Calculated properties

| crystal | symmetry | system | method | result |
|---|---|---|---|---|
| Hf2Ni2GaSb | #122 | - | r²SCAN | formation energy relative to the convex hull 0.0 meV/atom; crystal binding energy relative to isolated atoms 5.29 eV/atom; mass per unit volume 10.43 g/cm3; formation energy per atom including spin-orbit coupling -0.723 eV/atom |
| WICl3 | #12 | - | r2SCAN+U+rVV10 | electron DOS mass m_de 7.2 mₑ; conduction band effective density of states N_c at 300 K 4.8e+20 cm⁻³; energy distance to the next-lowest conduction band with the same spin orientation 0.06 eV; m_h* 4.9 mₑ; m_h* (DOS) 7.1 mₑ; effective density of states in the valence band at 300 K 4.7e+20 cm⁻³ |
| GdNiGe | #62 | Mössbauer signal from 155Gd nuclei | r²SCAN | Gd Mössbauer isomer shift with respect to a source in SmPd3 0.40 mm/s; eQV_zz(Gd) 2.04 mm/s; electric field gradient V_zz at Gd 4.64 ×10²¹ V/m²; electric field gradient asymmetry η at the gadolinium nucleus 0.32 |
| KPaS3 | #148 | - | r2SCAN+rVV10 | formation energy relative to the convex hull 0.0 meV/atom; crystal binding energy relative to isolated atoms 5.19 eV/atom; mass per unit volume 4.11 g/cm3; formation energy per atom including spin-orbit coupling -1.800 eV/atom |